Simulation summary

We ran BEEF-vdW on As_Zn in β-zinc molybdenum oxide (1-in-4 replacement) and found that its net spin moment of the cell is 0.999 μB.